## C40 CrSi₂
HSEsol results
computed bandgap: 1.4 eV
expt.: band gap = 0.35 eV (C40, thermal gap, resistivity and Hall effect)

## ClFe₂P, ultrathin sheet, in the unit cell of Fe₂AsCl
DFT (PBEsol) results
remark: doubtful
magnetic moment: 1.1 μ_B/atom

## orthorhombic ZnSiN2 [Pna21], -1.5% uniaxial strain along [100]
DFT (PBE) results
average electron effective mass: 0.37 m_0

## SZn [No. 186], (112̄0) plane strained biaxially by -0.8%
DFT (PBEsol) results
computed bandgap: 2.1 eV
expt.: unstrained SZn (β (cubic)): band gap = 3.6 eV (direct)

## BiSbSeTe₂ [No. 8], (001) plane strained biaxially by +1.5%
PET-OMat-S+D3(BJ) (machine-learned potential) results
average volume per atom: 32 Å³/atom

## WPb2 [P6422], on the lattice of WSn2
DFT (PBE) results
bulk modulus B: 177 GPa

## AlO₃Sc [No. 155], [0001] axis strained uniaxially by -2%
DFT (PBEsol) results
remark: doubtful
average electron effective mass: 1.80 m_0

## AlAsMn₂Sc [No. 107]
DFT (PBEsol) results
D(E) averaged from about 0.2 eV below to about 0.2 eV above EF: 0.654 states/eV per atom
spin polarization near the Fermi level: -3.89 %
highest spin magnetic moment among all atomic sites: 2.092 μ_B

## Ge₂SbScTe₅ [No. 156], sheared by +4.5% between the [11̄00] and [0001] axes
r2SCANh results
computed bandgap: 0.7 eV

## CrMoN₂ [No. 164], +2.25% uniaxial deformation along [11̄00], cell otherwise fixed
DFT (PBEsol) results
D(E) averaged from about 0.2 eV below to about 0.2 eV above EF: 0.679 states/eV per atom
mean Fermi speed: 4.328 10⁵ m/s
strain energy Es: 8.340 meV/atom
uniaxial tensile stress (negative in compression): 13.24 GPa

## Br₃F₃Sc₂ [No. 146]
PBE+D3(BJ) results
frequency of the lowest Γ-point optical mode (negative values denote imaginary frequencies): 57.60 cm-1
average high-frequency dielectric constant: 3.304
orientationally averaged refractive index in the long-wavelength limit: 1.818
birefringence (ne − no): -0.301

## GeO₄Sn, ultrathin sheet, -0.8% uniaxial strain along the shortest lattice vector
DFT (PBE) results
conduction band minimum below the vacuum level: 5.7 eV

## Hf2Ag [Fmmm]
DFT (PBEsol) results
D(E) averaged from about 0.4 eV below to about 0.4 eV above EF: 0.510 states/eV per atom

## Cu₅NiTi₄ [No. 123]
DFT-LDA results
remark: doubtful
D(E) averaged from about 0.2 eV below to about 0.2 eV above EF: 1.522 states/eV per atom
highest spin magnetic moment among all atomic sites: 0.013 μ_B

## Li5TaO5 [C2/m], -0.8% uniaxial strain along [100]
DFT (PBE) results
cell length a: 9.741 Å
unit cell dimension b: 4.032 Å
lattice parameter c: 5.846 Å
density ρ: 4.510 g/cc
avg. NN distance rNN: 1.970 Å
shortest Ta–neighbor distance in the first coordination shell: 1.995 Å

## Mo₃W [No. 12]
r2SCAN meta-GGA results
D(E) averaged from about 0.2 eV below to about 0.2 eV above EF: 0.505 states/eV per atom

## Ge₂O₈SiSn [No. 65]
DFT-LDA results
hole effective mass (harmonic mean over directions): 1.404 m_0

## TiMoN2O2 [C2/m]
DFT (PBE) results
average volume per atom: 13 Å³/atom

## O₄TiW [No. 14]
MACE-MPA-0 (machine-learned potential) results
frequency of the lowest Γ-point optical mode (negative values denote imaginary frequencies): -108.0 cm-1

## Ba₂O₉SrTi₃ [No. 65]
MACE-MPA-0+D3(BJ) (machine-learned potential) results
remark: without LO-TO splitting
highest-frequency Γ mode without LO–TO splitting: 754 cm-1

## CsKFe4As4 [Cmmm]
MACE-MPA-0 (machine-learned potential) results
E_form: -0.3 eV per atom

## NbSeTe, ultrathin sheet
DFT (PBEsol) results
D(E) averaged from about 0.2 eV below to about 0.2 eV above EF: 0.681 states/eV per atom
average two-dimensional elastic modulus E2D: 60.59 N/m

## AlLa₂O₆Sc [No. 123], at 2.5 gigapascals
r2SCAN meta-GGA results
volume change: -1.283 %

## normal spinel Mg₂O₄Ti
DFT-LDA results
computed lowest direct bandgap: 4.501 eV

## La2ZnTi3O10 [I-4m2], at 12 GPa
DFT (PBE) results
average volume per atom: 12 Å³/atom

## AlInO₃ [No. 160], (112̄0) plane strained biaxially by -1%
DFT (PBEsol) results
frequency of the lowest Γ-point optical mode (negative values denote imaginary frequencies): 181.8 cm-1
average high-frequency dielectric constant: 3.989
orientationally averaged refractive index in the long-wavelength limit: 1.997

## Al₂As₃In₄N₃ [No. 8]
DFT (PBE) results
mean distance between the arsenic site and the 4 closest atoms: 2.541 Å

## cubic perovskite CaO₃Ti
AM05 results
remark: without LO-TO splitting
highest-frequency Γ mode without LO–TO splitting: 577 cm-1

## Al₅As₄InP₂ [No. 25], (010) plane strained biaxially by +2.4%
HSE06@PBE results
computed bandgap: 1.8 eV

## CaTiO2Te [P4/mmm]
DFT (PBE) results
c33: 119.7 GPa
c44: 19.56 GPa
Poisson's ratio (Voigt–Reuss–Hill average): 0.271
speed of sound (longitudinal, polycrystalline): 5.824 km/s
shear sound speed (polycrystalline): 3.264 km/s
Debye characteristic temperature from elastic data: 410.2 K

## CsCl-type AuMg, at 15 gigapascals
r2SCAN+D3(BJ) results
D(E) averaged from about 0.2 eV below to about 0.2 eV above EF: 0.244 states/eV per atom
mean Fermi speed: 14.35 10⁵ m/s

## O₄TiV [No. 65], in the unit cell of GeTiO₄
r2SCAN meta-GGA results
computed bandgap: 0.0 eV